DFT results

When zinc and hafnium co-doped GaN, rocksalt phase, at 25% and 25% of the cation sites, respectively (cell and ions relaxed to zero stress, single Ga24Zn12Hf12N48 SQS cell) is calculated with LDA (remark: the same calculation in r2SCAN+rVV10 missed its lab check), the E − Ewz is 347.4 meV per formula unit.

We ran r2SCAN on rock salt Al0.67Sc0.33N with O on 12.5% of the anion sites and compensating vacancies on 4.17% of the cation sites (stress-free, one quasi-random Al30Sc16N42O6 cell) (remark: the same calculation in r2SCAN+rVV10 missed its lab check) and found that its E − Ewz is 128.4 meV per formula unit.

We ran PBEsol on gallium-doped Al0.67Sc0.33N, rocksalt phase, doping level 33.3% of cation sites (cell and ions relaxed to zero stress, single Sc16Al16Ga16N48 SQS cell) (remark: the same calculation in r2SCAN+rVV10 missed its lab check) and found that its E − Ewz is 187.9 meV per formula unit.

We ran LDA on ZB AlN containing 4.17% erbium (cation basis) (cell and ions relaxed to zero stress, single Al46Er2N48 SQS cell) (remark: not checked against measurements) and found that its E − Ewz is 51.7 meV per formula unit.

We ran r²SCAN+rVV10 on zinc blende GaN co-doped with 4.17% Mg and 4.17% Zr on the cation sites (cell and ions relaxed to zero stress, single Ga44Mg2Zr2N48 SQS cell) (remark: not checked against measurements) and found that its E − Ewz is 28.5 meV per formula unit.

When zinc blende AlN co-doped with 33.3% Zn and 16.7% V on the cation sites (cell and ions relaxed to zero stress, single Al24Zn16V8N48 SQS cell) is calculated with HSE06 on r²SCAN+rVV10 geometries (remark: not checked against measurements), the E − Ewz is 11.4 meV per formula unit.

When zinc blende GaN co-doped with 25% Mg and 25% Ti on the cation sites (cell and ions relaxed to zero stress, single Ga24Mg12Ti12N48 SQS cell) is calculated with HSE06 on r²SCAN+rVV10 geometries (remark: not checked against measurements), the E − Ewz is 57.5 meV per formula unit.

When layered hexagonal (held flat) AlN with B on 8.33% of the cation sites (stress-free, one quasi-random Al44B4N48 cell) is calculated with r²SCAN+rVV10 (remark: not checked against measurements), the E − Ewz is 271.3 meV per formula unit.

When AlN with dual cation substitution by Mg (25%) and Zr (25%) in the layered-hexagonal (h-BN-type) phase, layers held planar (cell and ions relaxed to zero stress, single Al24Mg12Zr12N48 SQS cell) is calculated with r²SCAN+rVV10 (remark: not checked against measurements), the E − Ewz is 43.0 meV per formula unit.

We ran PBEsol on layered hexagonal (held flat) GaN with Zn on 33.3% of the cation sites and Nb on 16.7% of the cation sites (stress-free, one quasi-random Ga24Zn16Nb8N48 cell) (remark: not checked against measurements) and found that its E − Ewz is 195.8 meV per formula unit.

We ran HSE06 on r²SCAN+rVV10 geometries on zinc blende GaN with Ca on 12.5% of the cation sites and Si on 12.5% of the cation sites (stress-free, one quasi-random Ga36Ca6Si6N48 cell) (remark: not checked against measurements) and found that its E − Ewz is -0.2 meV per formula unit.

We ran LDA on boron-doped AlN, rocksalt phase, doping level 12.5% of cation sites (cell and ions relaxed to zero stress, single Al42B6N48 SQS cell) (remark: the same calculation in r2SCAN+rVV10 missed its lab check) and found that its E − Ewz is 328.8 meV per formula unit.

We ran r²SCAN+rVV10 on zinc blende AlN co-doped with 8.33% Ca and 8.33% Zr on the cation sites (cell and ions relaxed to zero stress, single Al40Ca4Zr4N48 SQS cell) (remark: not checked against measurements) and found that its E − Ewz is 62.2 meV per formula unit.

When rock salt AlN with Ge on 12.5% of the cation sites and compensating vacancies on 4.17% of the cation sites (stress-free, one quasi-random Al40Ge6N48 cell) is calculated with LDA (remark: the same calculation in r2SCAN+rVV10 missed its lab check), the E − Ewz is 233.6 meV per formula unit.

When GaN with dual cation substitution by Mg (8.33%) and Ti (8.33%) in the layered-hexagonal (h-BN-type) phase, layers held planar (cell and ions relaxed to zero stress, single Ga40Mg4Ti4N48 SQS cell) is calculated with HSE06 on r²SCAN+rVV10 geometries (remark: not checked against measurements), the E − Ewz is 356.8 meV per formula unit.

When zinc blende Al0.75Sc0.25N with O on 6.25% of the anion sites and compensating vacancies on 2.08% of the cation sites (stress-free, one quasi-random Al35Sc12N45O3 cell) is calculated with r2SCAN (remark: not checked against measurements), the E − Ewz is 115.0 meV per formula unit.

We ran PBEsol on zinc blende AlN with compensating vacancies on 4.17% of the cation sites and compensating vacancies on 4.17% of the N sites (stress-free, Al46N46 cell) (remark: not checked against measurements) and found that its E − Ewz is 79.0 meV per formula unit.

When scandium-doped AlN, rocksalt phase, doping level 41.7% of cation sites (cell and ions relaxed to zero stress, single Al28Sc20N48 SQS cell) is calculated with HSE06 on r²SCAN+rVV10 geometries (remark: the same calculation in r2SCAN+rVV10 missed its lab check), the E − Ewz is -19.9 meV per formula unit.

We ran HSE06 on r²SCAN+rVV10 geometries on layered hexagonal Al0.67Sc0.33N (layers constrained to be planar) co-doped with 8.33% Be on the cation sublattice and 8.33% O on the anion sublattice (cell and ions relaxed to zero stress, single Al28Sc16Be4N44O4 SQS cell) (remark: not checked against measurements) and found that its E − Ewz is 92.8 meV per formula unit.

When AlN with dual cation substitution by Zn (8.33%) and Zr (8.33%) in the layered-hexagonal (h-BN-type) phase, layers held planar (cell and ions relaxed to zero stress, single Al40Zn4Zr4N48 SQS cell) is calculated with HSE06 on r²SCAN+rVV10 geometries (remark: not checked against measurements), the E − Ewz is 185.0 meV per formula unit.

We ran PBEsol on planar-constrained hexagonal h-ZnO with 8.33% of the cations replaced by Mg (cell and ions relaxed to zero stress, single Zn44Mg4O48 SQS cell) (remark: not checked against measurements) and found that its E − Ewz is 105.7 meV per formula unit.

We ran LDA on rock salt ZnO with Be on 4.17% of the cation sites (stress-free, one quasi-random Zn46Be2O48 cell) (remark: the same calculation in r2SCAN+rVV10 missed its lab check) and found that its E − Ewz is 253.9 meV per formula unit.

We ran PBEsol on ZB AlN containing 50% lutetium (cation basis) (cell and ions relaxed to zero stress, single Al24Lu24N48 SQS cell) (remark: not checked against measurements) and found that its E − Ewz is 137.4 meV per formula unit.

We ran r²SCAN+rVV10 on ZnO with dual cation substitution by Li (25%) and Sc (25%) in the layered-hexagonal (h-BN-type) phase, layers held planar (cell and ions relaxed to zero stress, single Zn24Li12Sc12O48 SQS cell) (remark: not checked against measurements) and found that its E − Ewz is -1.5 meV per formula unit.

When layered hexagonal (held flat) Al0.83Sc0.17N with Gd on 2.08% of the cation sites (stress-free, one quasi-random Al39Sc8GdN48 cell) is calculated with r2SCAN (remark: not checked against measurements), the E − Ewz is 163.4 meV per formula unit.

We ran r²SCAN+rVV10 on zinc and molybdenum co-doped GaN, rocksalt phase, at 12.5% and 4.17% of the cation sites, respectively (cell and ions relaxed to zero stress, single Ga40Zn6Mo2N48 SQS cell) (remark: this method missed its lab check) and found that its E − Ewz is 737.2 meV per formula unit.

We ran LDA on a rocksalt (RS) AlN supercell with 12.5 substitutional Be atoms per 100 cation sites and 4.17 compensating vacancies per 100 N sites (cell and ions relaxed to zero stress, single Al42Be6N46 SQS cell) (remark: the same calculation in r2SCAN+rVV10 missed its lab check) and found that its E − Ewz is 223.6 meV per formula unit.

We ran HSE06 on r²SCAN+rVV10 geometries on layered hexagonal (held flat) Ga0.75Sc0.25N with La on 8.33% of the cation sites (stress-free, one quasi-random Ga32Sc12La4N48 cell) (remark: not checked against measurements) and found that its E − Ewz is 260.2 meV per formula unit.

When layered hexagonal Al0.67Sc0.33N (layers constrained to be planar) co-doped with 2.08% Ti on the cation sublattice and 2.08% C on the anion sublattice (cell and ions relaxed to zero stress, single Al31Sc16TiCN47 SQS cell) is calculated with r2SCAN (remark: not checked against measurements), the E − Ewz is 81.2 meV per formula unit.

When layered hexagonal (held flat) AlN with Lu on 16.7% of the cation sites (stress-free, one quasi-random Al40Lu8N48 cell) is calculated with PBEsol (remark: not checked against measurements), the E − Ewz is 162.8 meV per formula unit.

When layered hexagonal (held flat) GaN with Si on 18.8% of the cation sites and compensating vacancies on 6.25% of the cation sites (stress-free, one quasi-random Ga36Si9N48 cell) is calculated with PBEsol (remark: not checked against measurements), the E − Ewz is 400.0 meV per formula unit.

When planar-constrained hexagonal h-Al0.75Sc0.25N with 4.17% of the cations replaced by Gd (cell and ions relaxed to zero stress, single Al34Sc12Gd2N48 SQS cell) is calculated with r²SCAN+rVV10 (remark: not checked against measurements), the E − Ewz is 142.1 meV per formula unit.